First-principles data

Y6Sb5S [C2/m] | r2SCAN+rVV10 | partial DOS of Y 4d states at EF per eV and Y atom 0.30 | partial DOS of Sb 5s states at EF per eV and Sb atom 0.001 | partial DOS of Sb 5p states at EF per eV and Sb atom 0.064 | partial DOS of S 3p states at EF per eV and S atom 0.031
Y2Cd3Pb3 [Pmmm] | r2SCAN meta-GGA | partial DOS of Y 4d states at EF per eV and Y atom 0.71 | partial DOS of Cd 4d states at EF per eV and Cd atom 0.007 | partial DOS of Pb 6s states at EF per eV and Pb atom 0.048 | partial DOS of Pb 6p states at EF per eV and Pb atom 0.30
Mg2PdIn [#194] | r2SCAN meta-GGA | partial DOS of Pd 4d states at EF per eV and Pd atom 0.13 | partial DOS of In 5s states at EF per eV and In atom 0.055 | partial DOS of In 5p states at EF per eV and In atom 0.70
Gd2Ni7 [#166] | r2SCAN meta-GGA | partial DOS of Gd 5d states at EF per eV and Gd atom 0.37 | partial DOS of Gd 4f states at EF per eV and Gd atom 0.018 | partial DOS of Ni 3d states at EF per eV and Ni atom 0.73
Hf5RuZn4 [#123] | r2SCAN meta-GGA | partial DOS of Hf 5d states at EF per eV and Hf atom 0.42 | partial DOS of Ru 4d states at EF per eV and Ru atom 0.26 | partial DOS of Zn 3d states at EF per eV and Zn atom 0.008
NiGe3P4 [#121] | r2SCAN meta-GGA | partial DOS of Ni 3d states at EF per eV and Ni atom 0.023 | partial DOS of Ge 4s states at EF per eV and Ge atom 0.003 | partial DOS of Ge 4p states at EF per eV and Ge atom 0.003 | partial DOS of P 3p states at EF per eV and P atom 0.006
La2Sc2Sb2P [#139] | r2SCAN+rVV10 | partial DOS of La 5d states at EF per eV and La atom 1.18 | partial DOS of La 4f states at EF per eV and La atom 0.14 | partial DOS of Sc 3d states at EF per eV and Sc atom 1.07 | partial DOS of Sb 5s states at EF per eV and Sb atom 0.011 | partial DOS of Sb 5p states at EF per eV and Sb atom 0.12 | partial DOS of P 3p states at EF per eV and P atom 0.13
Zr4GaSn [#124] | r2SCAN meta-GGA | partial DOS of Zr 4d states at EF per eV and Zr atom 0.92 | partial DOS of Ga 4s states at EF per eV and Ga atom 0.012 | partial DOS of Ga 4p states at EF per eV and Ga atom 0.35 | partial DOS of Sn 5s states at EF per eV and Sn atom 0.012 | partial DOS of Sn 5p states at EF per eV and Sn atom 0.15